Simulation summary

Calculations on interstitial Ti in diamond cubic Si (Fd-3m) (charge +1, 3 unpaired electrons, no free-carrier scattering, 1e20 defects/cm³) with r2SCAN + T-matrix and Boltzmann transport (remark: this method missed its lab check on dopants that give free carriers; leaves out scattering by the defect's spin or reorientation) yield a mean phonon-defect scattering rate (1 THz) of 0.099 ns⁻¹, a mean phonon-defect scattering rate (1.5 THz) of 0.55 ns⁻¹, a mean phonon-defect scattering rate (2 THz) of 2.0 ns⁻¹, a mean phonon-defect scattering rate (3 THz) of 13 ns⁻¹, a mean phonon-defect scattering rate (4 THz) of 63 ns⁻¹ and a mean phonon-defect scattering rate (6 THz) of 130 ns⁻¹.

With ωB97X-D3(BJ), we obtain for gaseous TiCl3(OSiMe3)⁻ (doublet, anion of: trichloro(trimethylsiloxo)titanium) a zero-point energy of 3.247 eV.

With r²SCAN, we obtain for O trapped at a vacancy of B in TiB₂ (P6/mmm, No. 191) (oxygen with 1 B in its first coordination shell) a Bader charge of O of -1.52 e and a Bader volume of O of 9.1 Å³.

Calculations on a complex of a H interstitial and a F atom occupying an O lattice site (Hᵢ–F_O) in sinoite (Si₂N₂O) (charge -1, spin 1/2, about Cs symmetry, nucleus: N with 3 Si at 1.71 to 1.79 Å, 1.79 Å from the atom with the most spin, mean of 2 alike) with DD-PBE0 on HSE06 geometries (remark: this charge is never the stable one) yield an isotropic ¹⁴N hyperfine coupling a of 20.2 MHz, an axial ¹⁴N hyperfine coupling b (A∥ = a + 2b) of 1.70 MHz, a quadrupole coupling eQVzz/h of ¹⁴N of -2.40 MHz and a net spin on the atom (in its Voronoi cell) of 0.040 electrons.

With HSE06 + Boltzmann transport with a constant relaxation time, we obtain for AlAu₂ (Pnma, No. 62) (DFT-r2SCAN optimised structure, b_0 < a_0 < c_0) (remark: the same calculation in r2SCAN missed its lab check on Hall coefficients for a constant mean free path) an ordinary weak-field Hall coefficient at 295 K (negative if electron-like) (field along a) of 1.17 ×10⁻¹⁰ m³/C, an ordinary weak-field Hall coefficient at 295 K (negative if electron-like) (field along b) of 0.738 ×10⁻¹⁰ m³/C, an ordinary weak-field Hall coefficient at 295 K (negative if electron-like) (field along c) of 2.74 ×10⁻¹⁰ m³/C and an ordinary weak-field Hall coefficient at 295 K (negative if electron-like) (averaged over directions) of 1.55 ×10⁻¹⁰ m³/C.

Calculations on the etch step (*O)3Si(OH) + HF(g) → (*O)2SiF(OH) + *OH (HF breaking the Si-O back bond, with a neighbouring group of the surface as the proton's relay) on OH-covered amorphous SiO₂ (4.1 nm⁻²) (Si site with initial Si–O bond lengths of 1.59, 1.61, 1.64 and 1.65 Å, cell area 1.45 nm²) with transition-state theory on rev-vdW-DF2//r2SCAN+rVV10 (remark: r2SCAN+rVV10 missed its lab check on barriers; one patch of a glass that a learned potential made; one site of one small amorphous model; the surface is metastable, as it has a lower form) yield a log10 of the rate of crossing the barrier in s⁻¹ (from the gas at 1 Torr, per free site, 250 °C) of -1.1, a log10 of the rate of crossing the barrier in s⁻¹ (from the gas at 1 Torr, per free site, 600 °C) of 0.2, a log10 of the rate constant of crossing the barrier in s⁻¹ (from the adsorbed state, 25 °C) of -5.4, a log10 of the rate constant of crossing the barrier in s⁻¹ (from the adsorbed state, 250 °C) of 1.9 and a log10 of the rate constant of crossing the barrier in s⁻¹ (from the adsorbed state, 600 °C) of 5.8.

With binary-encounter-Bethe (BEB) theory on Hartree-Fock orbitals with an ωB97M-V threshold, we obtain for gaseous In(EtCp)Me2 (name: (ethylcyclopentadienyl)dimethylindium) (remark: not checked against measurements) a peak total electron-impact ionization cross section of 26.4 Å² and an electron energy at the peak of the ionization cross section of 74 eV.

Calculations on bis(cyclopentadienyl)cobalt adsorbed on a full inhibitor layer of acetylacetone (enol) (bound by Hacac → C5H7O2* + ½ H2; 2.7 per nm²) on clean cobalt (0001) surface (supercell area 1.47 nm², p_gas = 10 Pa) with transition-state theory on r2SCAN+rVV10 (remark: not checked against measurements; with estimated vibrations) yield a log10 of the equilibrium fractional coverage by the intact molecule, ignoring reactions (250 °C) of -7.3.

Calculations on the PtBr⁺ + Br + 2e⁻ channel in electron ionization of gaseous PtBr₂ with r2SCAN-D4//ωB97X-D3(BJ) (remark: not checked against measurements) yield a thermochemical threshold energy at 0 K of 12.80 eV.

With one-shot HSE06 on r2SCAN+rVV10 orbitals and geometries, we obtain for a free-standing (100) film of 4 cation layers cut from monoclinic (P21/c) ZrO2 (bare) (remark: not checked against measurements; the k-mesh can miss a band edge) an ionisation energy (mean of both faces) of 8.27 eV, an electron affinity (mean of both faces) of 3.12 eV and a calculated band gap (counting any surface states) of 5.15 eV.

With LDA, we obtain for wurtzite AlN with B on 16.7% of the cation sites ((0001) film at +2% biaxial strain, one quasi-random Al40B8N48 cell, lowest unconstrained path found for polarization reversal in 48 formula units) (remark: not checked against measurements) a switching barrier of 76.1 meV per formula unit.

With harmonic transition-state theory on r2SCAN+rVV10//rev-vdW-DF2, we obtain for the reaction C2H5* → CH3* + CH2* on Mo(110) (remark: the same calculation in rev-vdW-DF2 missed its lab check on barriers) a log10 of the forward rate constant in s⁻¹ (200 °C) of 0.5, a log10 of the forward rate constant in s⁻¹ (300 °C) of 2.9, a log10 of the forward rate constant in s⁻¹ (400 °C) of 4.6 and a log10 of the backward rate constant in s⁻¹ (300 °C, per site at unit coverages) of -3.6.

Calculations on an O atom (bonded to 2 In, 1 Ga and 1 Zn at 1.85 to 2.27 Å) in amorphous mixed oxide of indium, gallium and zinc in the atomic proportions 3:1:2 (quenched, defect-free, sample ID 1) with LAK on r2SCAN geometries (remark: such values missed their lab check; a learned potential made the glass) yield a quadrupole coupling C_Q of ¹⁷O of 2.98 MHz.

Calculations on GaAs (F-43m) with Te replacing 1.56% of the As atoms (3.4×10²⁰ cm⁻³) (without spin-orbit coupling, periodic arrangement of neutral dopant atoms, undoped bulk r2SCAN cell dimensions) with TASK on r2SCAN geometries (remark: not checked against measurements) yield a shift of the valence band edge on doping (aligned at the host's cores) of -0.025 eV, a spectral weight kept by the valence band edge of 99 %, a share of the valence band edge on Te of 1.1 %, a shift of the conduction band edge on doping (aligned at the host's cores) of -0.016 eV, a spectral weight kept by the conduction band edge of 99 % and a share of the conduction band edge on Te of 0.4 %.

Calculations on the reaction N-H* + Hf(NO3)4 → N-Hf(NO3)3* + HNO3 at a full inhibitor layer of acetic acid (bound by AcOH + NH2* → C2H3O2* + NH3; 4.3 per nm²), less one molecule per cell, on amorphous Si₃N₄ surface with 4.3 NH₂ nm⁻² and 4.3 NH nm⁻² (supercell area 1.16 nm², p_gas = 10 Pa) with transition-state theory on r2SCAN+rVV10 (remark: not checked against measurements; its edge-sharing tetrahedra may be unusually reactive; one patch of a glass that a learned potential made; the slab has a lower form; with estimated vibrations) yield a log10 of the net rate per site in s⁻¹, ignoring competing reactions (150 °C) of -2.5, a log10 of the net rate per site in s⁻¹, ignoring competing reactions (250 °C) of -2.0 and a log10 of the net rate per site in s⁻¹, ignoring competing reactions (350 °C) of -2.2.

With PBE0-D3(BJ), we obtain for gaseous MoO2Cl2(PH3) a Mo-O distance (centre to ligand) of 1.674 Å, a shortest Mo-Cl distance (centre to ligand) of 2.277 Å, a longest Mo-Cl distance (centre to ligand) of 2.356 Å, a Mo-P distance (centre to ligand) of 2.624 Å, an intrinsic atomic orbital charge on the central Mo of 1.50 e and a Bader charge on the central Mo of 2.44 e.

With scalar-relativistic PBE0, we obtain for the Sc–Te pair (neutral atoms, isolated) (lowest-energy electronic solution found, vs. two non-interacting atoms) (remark: not checked against measurements) an interaction energy (0.25 Å apart) of 11131.1 eV, an interaction energy (0.3 Å apart) of 7215.9 eV, an interaction energy (0.35 Å apart) of 4866.3 eV, an interaction energy (0.4 Å apart) of 3417.8 eV, an interaction energy (0.45 Å apart) of 2485.9 eV and an interaction energy (0.5 Å apart) of 1857.5 eV.

With GGA-PBEsol, we obtain for anatase-type TiO₂ with Ti-site co-doping by 1 Be and 2 Ta per 8 formula units (minimum-energy configuration among those examined, no residual stress, sp. gr. P1, anatase parent-cell axes (a ≤ b), monodomain at constant strain and 0 K) (remark: the same calculation in r2SCAN+rVV10 missed its lab check; the cell is polar, so this may be a frozen ferroelectric's response) a mean static permittivity of 41.3, a static permittivity along a of 47.6, a static permittivity along b of 55.0 and a static permittivity along c of 21.4.

Calculations on an In atom (neighbours O at 2.10, 2.11, 2.14 and 2.15 Å; H at 1.86 Å; nearest metal Zn at 3.03 Å; 1.86 Å from the defect) at interstitial H (charge -1; as H on metal; nearest metals In at 1.9 Å, In at 2.3 Å, Ga at 3.2 Å, In at 3.2 Å and In at 3.3 Å) in amorphous InGaZnO4 of low density (5.53 g/cm³) with HSE06 ΔSCF on r2SCAN geometries (remark: not checked against measurements; a learned potential made the glass; usually not the lowest form at this charge; without the cell's charged background, about 0.2 eV higher per unit of positive charge) yield a core-level In 3d binding-energy shift (relative to its element's mean in the defect-free film) of -0.73 eV.

Calculations on the gas-phase reaction CoCp(C2H4)(CO) → CoCp(CO) + C2H4 with r2SCAN-D4//PBE0-D3(BJ) (remark: this method missed its lab check) yield a bond dissociation enthalpy at 298 K of 139.0 kJ/mol.

Calculations on a Co interstitial (Coᵢ) in rutile TiO₂ (P4₂/mnm, No. 136) with r²SCAN yield a Bader charge of the Co atom (defect charge +4) of 1.61 e, a Bader charge of the Co atom (defect charge +3) of 1.43 e, a Bader charge of the Co atom (defect charge +2) of 1.22 e and a Bader charge of the Co atom (defect charge +1) of 1.06 e.

With HSE, we obtain for OH substituting for N in freestanding monolayer h-BN a most stable charge with Fermi level in mid gap of 0.00 e and an only stable charge of 0.00 e.

Calculations on an O atom (bonded to 4 In at 2.14 to 2.35 Å) in glassy In₂O₃ (quenched, defect-free, sample ID 1) with LAK on r2SCAN geometries (remark: such values missed their lab check; a learned potential made the glass) yield a quadrupole coupling C_Q of ¹⁷O of -2.06 MHz.

With B2GP-PLYP-D3(BJ)//ωB97X-D3(BJ), we obtain for the GeHFCl⁺ + F + 2e⁻ channel in electron ionization of gaseous GeHF₂Cl (remark: not checked against measurements) a thermochemical threshold energy at 0 K of 13.86 eV.